First-principles data

Within PBEsol, a (001) superlattice of perovskite SrTiO3 and BaTiO3 (2 and 2 cation planes in turn, stress-free) (remark: not checked against measurements) is found to have a total energy relative to the perovskite end members (0.5 SrTiO3 + 0.5 BaTiO3) of 13.8 meV per formula unit.